Computed values

AbA BaB AbA-stacked MoSe2/WSe2/MoSe2 heterotrilayer, sites lettered from the bottom, anions in capitals, strained to a common lattice by LDA (remark: not checked against measurements) → VBM relative to the vacuum level above -5.186 eV, CB edge position vs. top vacuum level -4.235 eV
gas-phase dissociative ionization e⁻ + AsCl2(OtBu) → AsCl2⁺ + OtBu + 2 e⁻ by r²SCAN-D4//ωB97X-D3(BJ) (remark: not checked against measurements) → thermochemical threshold at 0 K 11.60 eV
a-In–Ga–Zn–O with cation ratio In:Ga:Zn = 1:3:6, O atom (bonded to 4 Zn; 3.40 Å from the defect) at interstitial H (charge -1; as H on metal; nearest metals Zn at 1.7 Å, In at 1.8 Å, In at 2.7 Å, Zn at 3.3 Å and In at 3.4 Å) by HSE06 on r²SCAN geometries (remark: such values missed their lab check; a learned potential made the glass; usually not the lowest form at this charge) → oxygen-17 quadrupolar coupling C_Q -1.89 MHz
dissociation of adsorbed OC(O)CFO into adsorbed CFC(O)O and O on Cu(111) by optB88-vdW//rev-vdW-DF2 (remark: the same calculation in rev-vdW-DF2 missed its lab check) → activation energy from the adsorbed reactant 2.39 eV
TiO2:Ga,Li (rutile, 1 Ga_Ti + 1 Li_i in 8 f.u.), lowest arrangement found, stress-free, space group P-1 by r²SCAN+rVV10 (remark: not checked against measurements) → effective coordination number (ECoN) of Ga 5.9, maximum Ga displacement from the ideal position 0.00 Å, maximum O displacement from the ideal position 0.17 Å, mean distance between lithium and its coordinating neighbours 1.938 Å, d_min of Li bonds 1.819 Å, effective coordination number (ECoN) of Li 5.2
Mo(cyclo[C(CHCH3)CHCHCHCHCH])(PhEt) adsorbed on Mo(110) precovered with 9.1 O per nm², 1.75 nm² cell, PhEt: ethylbenzene by rev-vdW-DF2 (remark: this method missed its lab check on clean surfaces; it binds differently on the clean surface) → change in adsorption energy relative to the clean surface (positive = weaker binding) 2.08 eV
amorphous SiOCN with 11% H (modelled as Si40O40N18C10H14), one He atom, at one cell's bottleneck, in a ring of 8 Si, 1 C, 2 N and 5 O atoms, centred 2.13 Å from the nearest atom of the undisturbed glass, closest contact He to H 2.19 Å by transition-state theory on r²SCAN+rVV10 (remark: not checked against measurements; the glass is a bond-switching model; uncertain by an order of magnitude or more; a real film may be far more permeable) → base-10 logarithm of the gas permeability of that cell in mol/(m·s·Pa) at 25 °C in the dilute limit -14.0, base-10 logarithm of the gas permeability of that cell in mol/(m·s·Pa) at 200 °C in the dilute limit -13.5, base-10 logarithm of the gas permeability of that cell in mol/(m·s·Pa) at 400 °C in the dilute limit -13.3
the aqueous cleavage of the Si-O bond of SiH2(OSiH3)-OSiH3 (a cluster model of hydrogen silsesquioxane) by F⁻, 3 further explicit waters, etchant at 1 mol/L, associative path by ωB97M-V/SMD//B3LYP-D4 (remark: this method missed its lab check; rough, as its top isn't a saddle) → gas-phase electronic contribution to the activation free energy at 25 °C 138.9 kJ/mol, continuum solvation term of the activation Gibbs energy ΔG‡ at 25 °C -84.0 kJ/mol, zero-point component ΔE_ZPE of the Gibbs activation energy at 25 °C 9.0 kJ/mol, thermal enthalpy term ΔH‡_therm of the Gibbs energy of activation at 25 °C 0.8 kJ/mol, -TΔS term in the Gibbs free energy barrier at 25 °C 53.2 kJ/mol
p(2×2)-O/Ir(111) (0.25 ML, fcc hollow), C atom (bonded to 3 H and C; one of 2 alike) of intact adsorbed acetylacetone (enol), coverage 0.98 per nm² by r²SCAN on r²SCAN+rVV10 geometries (remark: a bond of the surface opens) → net Bader charge of the carbon atom in the ground state 0.05 e, Bader charge of C with the core hole (hole charge included) -1.10 e, number of electrons gained by the adsorbate on core-hole formation from Bader analysis, which overestimates the charge transfer 0.52, initial-state ΔBE(C 1s) range across like atoms (max − min) 0.15 eV
HZO (HfZrO4) (space group No. 7), Sb(Hf) defect, polar orthorhombic phase, Hf and Zr in alternate (001) planes, charge -2, spin 1/2, about C1 symmetry, nucleus: Zr with 7 O at 2.13 to 2.35 Å, with the most spin by HSE06 (remark: hardly checked against measurements for such a metal; this charge is never the stable one; a lower, rearranged state exists; the orbital term is left out, and may be large; the isotropic part lacks core polarization) → ⁹¹Zr anisotropic hyperfine coupling constant b (A∥ = a + 2b) -8.63 MHz
a free-standing (001) film of 6 cation layers cut from polar orthorhombic (Pca21) ZrO2, polar axis c, 1×2 cell, with 2 × (OH⁻ added on the positive face and H⁺ added on the negative face), doped with 1 Ge for Zr per 53 Å² cell, dopants in the outermost cation layer at the polarization's positive face by LDA on r²SCAN+rVV10 geometries (remark: not checked against measurements; sensitive to the arrangement of H) → vacuum-level offset of the doped film minus that of the undoped film (positively polarized surface relative to negatively polarized surface) -0.09 eV
neutral As atom interacting with a neutral Se atom in vacuum, lowest electronic state found, the interaction energy over the bare nuclei's repulsion by scalar-relativistic r²SCAN (remark: not checked against measurements) → ratio of the interatomic potential to the unscreened nuclear Coulomb repulsion at 1.2 Å 0.00380, ratio of the interatomic potential to the unscreened nuclear Coulomb repulsion at 1.3 Å 0.00259, ratio of the interatomic potential to the unscreened nuclear Coulomb repulsion at 1.4 Å 0.00167, ratio of the interatomic potential to the unscreened nuclear Coulomb repulsion at 1.5 Å 0.000983, ratio of the interatomic potential to the unscreened nuclear Coulomb repulsion at 1.6 Å 0.000480, ratio of the interatomic potential to the unscreened nuclear Coulomb repulsion at 1.8 Å -0.000132